Simulation summary

[GLLB-SC] CdInGaSe4 in I-4, -3% biaxial strain in the (110) plane: harmonic mean of the directional hole effective masses = 0.324 mₑ
[AM05] tetragonal ordered SnHf0.5Zr0.5O3 in P4/mmm, no. 123 (remark: doubtful): conduction-band effective mass = 0.25 mₑ
[PBE+U] orthorhombic lithium palladium vanadium oxide (LiPdVO4) in Imma, no. 74: formation energy from the elements = -1.89 eV per atom
[optB88-vdW] TiN (titanium nitride): D(E) averaged from about 0.2 eV below to about 0.2 eV above EF = 0.431 states/eV per atom, mean Fermi velocity ⟨vF⟩ = 6.874 10⁵ m/s
[DFT-PBEsol] orthorhombic ordered Ta0.25Nb0.75Se2 in Cmmm, no. 65: D_calc = 6.656 g/cm³, nearest-neighbor distance averaged over all atoms = 2.527 Å, lattice parameter a = 8.928 Å, b-axis lattice constant = 8.939 Å, c-axis length = 6.824 Å, average Se-site bond length (3 nearest neighbors) = 2.553 Å
[HSEsol] SnSTe in R3m: theoretical electronic band gap = 0.00 eV
[DFT-PBE] Ca2PbP2 in P-4m2: lattice parameter a = 4.122 Å, c-axis length = 7.914 Å, D_calc = 4.313 g/cm³, nearest-neighbor distance averaged over all atoms = 2.958 Å
[DFT-PBE] tetragonal ordered Sn0.2Si0.8C in I-4m2, no. 119, +0.75% biaxial strain in the (001) plane: lowest optical-branch frequency at the BZ center (negative for an imaginary mode) = 141.1 cm⁻¹
[DFT (LDA)] PbZrO2Se in P4/mmm: theoretical lowest direct band-gap energy E_dir = 1.002 eV
[GFN1-xTB (tight binding)] cubic ordered Sn0.125Si0.875 in P-43m, no. 215, +1% biaxial strain in the (001) plane (remark: without LO-TO splitting): highest-frequency Γ mode without LO–TO splitting = 436 cm⁻¹
[DFT-PBE] HfW3S4O4 in Cmmm, -0.75% biaxial strain in the (001) plane: longest S–X distance (X = first-shell neighbor) = 2.468 Å, lattice strain perpendicular to the (001) planes = 0.658 %
[PBEsol+U] LaTiAsO6 in P312 (remark: doubtful): harmonic mean of the directional hole effective masses = 3.443 mₑ